Task: estimate the r2SCAN meta-GGA result for a Ga atom (bonded to 5 O at 1.82 to 2.17 Å) in amorphous indium gallium oxide with an atomic In:Ga ratio of 1:5 (sample 7, generated by quenching, no defect introduced) (remark: such values missed their lab check; a learned potential made the glass).
Answer: gallium-71 quadrupolar coupling C_Q 12.6 MHz and η_Q 0.41

Q: What does ωB97M-V/SMD//B3LYP-D4 give for Si–O bond cleavage in SiF3-OSiH3 (a cluster model of SiO2) by H3PO4 in aqueous solution (plus 6 explicit H2O, etchant conc. 1 M, proceeding associatively) (remark: this method missed its lab check; the change with temperature is unreliable)?
A: The ΔG‡ at 80 °C (maximum rise in G from the reactants or any prior minimum) is 54.4 kJ/mol, the lg(k/s⁻¹) per bond from Eyring theory at 80 °C and c(etchant) = 1 mol/L is 4.8, the ΔG‡ at 160 °C (maximum rise in G from the reactants or any prior minimum) is 72.3 kJ/mol and the lg(k/s⁻¹) per bond from Eyring theory at 160 °C and c(etchant) = 1 mol/L is 4.2.

Task: estimate the r2SCAN meta-GGA result for the hydrogen-zinc pair (H_i–Zn_Al) in sapphire (Al2O3) (energetically preferred configuration in each charge state) (remark: not checked against measurements).
Answer: relaxation volume of the defect with charge 0 7.3 Å^3, dE_f/dε for biaxial strain in the (001) plane, tension positive, q = 0 -201 meV/%, rate of change of the formation energy with uniaxial-stress tensile strain along [100], q = 0, lowest value over orientations -109 meV/% and rate of change of the formation energy with uniaxial-stress tensile strain along [100], q = 0, highest value over orientations -49 meV/%

Task: estimate the r2SCAN meta-GGA result for the vacancy-hafnium pair (V_B–Hf_B) in zinc-blende BN (lowest-energy structure on the migration pathway) (remark: not checked against measurements).
Answer: minimum eigenvalue of the elastic dipole tensor P(q = -2), electron chemical potential at the VBM (positive for a defect that expands the host) 15.9 eV, middle eigenvalue of the elastic dipole tensor, charge state -2, E_F at the valence band maximum (positive for lattice expansion) 46.6 eV and largest elastic dipole eigenvalue at charge -2, Fermi energy at the valence-band maximum (positive if the lattice expands) 58.5 eV

Q: What does HSE06 on r2SCAN geometries give for an O atom (bonded to 1 Ga and 3 Zn; 3.50 Å from the defect) at interstitial H (charge -1; as a hydroxyl; nearest metals Ga at 2.4 Å, Ga at 2.6 Å, Ga at 2.8 Å, Ga at 2.9 Å and Ga at 3.1 Å) in amorphous gallium zinc oxide with an atomic Ga:Zn ratio of 2:1 (remark: such values missed their lab check; a learned potential made the glass; metals trap two of the electrons)?
A: The ¹⁷O NMR quadrupolar coupling parameter C_Q is -3.59 MHz.

Task: estimate the r2SCAN meta-GGA result for an O atom (neighbours Ga at 1.89 Å (which has 5 O), In at 2.11 Å (5 O), In at 2.14 Å (5 O), In at 2.36 Å (6 O)) in amorphous indium gallium oxide with an atomic In:Ga ratio of 1:2 (sample 4, generated by quenching, no defect introduced) (remark: not checked against measurements; a learned potential made the glass).
Answer: O 1s XPS binding energy shift (initial-state approximation) referenced to the mean of all O sites in the defect-free film 0.03 eV

Task: estimate the HSE06//r2SCAN+rVV10 result for the reaction HF(g) → F(surface) + 1/2 H2(g) on initially bare GaAs(110), after adsorbing 11.8 F per nm² (1.35 nm² cell) (remark: r2SCAN+rVV10 missed its lab check on metals; a rebuilt layer, which a real surface needn't reach).
Answer: average reaction energy from zero to this coverage -0.43 eV

Task: estimate the r2SCAN+rVV10 on rescaled rev-vdW-DF2 geometries result for In in place of one N atom 0.8 Å below the N-terminated ε-TaN(10-11) surface (In relaxes off the site) (remark: the same calculation in rev-vdW-DF2 missed its lab check on pure metals).
Answer: E_sub(In_N) with μ_In = E(InH3, g) − 3/2 E(H2) and μ_N = E(NH3, g) − 3/2 E(H2) -0.47 eV

Q: What does r2SCAN+rVV10 give for Hf0.5Zr0.5O2:Mg (Pca2₁, 3.12% cation-site substitution, 1.56% of O sites vacant for charge balance) (in-plane lattice fixed to the polar phase's (001) plane at +1% biaxial strain, most stable orientation of this phase, one Zr16Hf15MgO63 special quasirandom structure) (remark: not checked against measurements)?
A: The ΔE vs. polar Pca21 film is -5.6 meV per formula unit.

Task: estimate the PBEsol on HSE06 geometries result for the tungsten-aluminum pair (W_Hf–Al_Hf) in ordered Hf0.5Zr0.5O2 (space group Pc) (polar orthorhombic phase, Hf and Zr in alternate (001) planes, charge 0, spin 1/2, about C1 symmetry, nucleus: Al with 6 O at 1.89 to 2.13 Å, part of the defect, 3.76 Å from the atom with the most spin).
Answer: spin density integrated over the atom's Voronoi cell 0.000 electrons

Task: estimate the rev-vdW-DF2//r2SCAN+rVV10 result for the reaction Ti(NMe2)4 → Ti(NMe2)3* + NMe2* (dissociative adsorption) on bare AlN(10-10) (0.93 nm² cell) (remark: r2SCAN+rVV10 missed its lab check on barriers; a lower path may exist; crowded by its periodic images).
Answer: forward reaction barrier from the adsorbed state 1.03 eV, E_TS − E(separated reactants) -3.15 eV and reverse barrier 1.28 eV

Task: estimate the r2SCAN-D4//ωB97X-D3(BJ) result for the gas-phase dissociative electron attachment e⁻ + Nb(SiMe3)F4 → Nb(SiMe3)F3⁻ + F (remark: not checked against measurements).
Answer: thermodynamic threshold (T = 0 K) 4.19 eV